First-principles data

Formula & Space group & System & Theory & Remark & Result \\
\hline
baddeleyite (zirconium oxide) & - & complex formed by Ga substituting for Zr and Cl substituting for O, charge -1, spin 1/2, on the O site with 3 Zr at a mean 2.09 Å, about C1 symmetry, nucleus: Zr with 7 O at 2.03 to 2.32 Å, 3.97 Å from the atom with the most spin & PBEsol on HSE06 geometries & not checked against measurements; this charge is never the stable one & quadrupole interaction constant eQV_zz/h for zirconium-91 -30.7 MHz \\
HfZrO4 & Pc & Sc on Hf's site next to Sc on Hf's site, polar orthorhombic phase, Hf and Zr in alternate (001) planes, charge -1, spin 1/2, about C1 symmetry, nucleus: Zr with 7 O at 2.04 to 2.25 Å, 2.25 Å from the atom with the most spin & DD-PBE0 on HSE06 geometries & this charge is never the stable one & quadrupole interaction constant eQV_zz/h for zirconium-91 -32.2 MHz; N↑ − N↓ in the atom's Voronoi cell -0.010 electrons \\
zircon (ZrSiO$_4$) & - & complex formed by a vacant O site and Al substituting for Si, charge 0, spin 1/2, about Cs symmetry, nucleus: Zr with 7 O at 2.07 to 2.25 Å, 3.69 Å from the atom with the most spin & PBEsol on HSE06 geometries & - & quadrupole interaction constant eQV_zz/h for zirconium-91 -43.9 MHz; N↑ − N↓ in the atom's Voronoi cell 0.176 electrons \\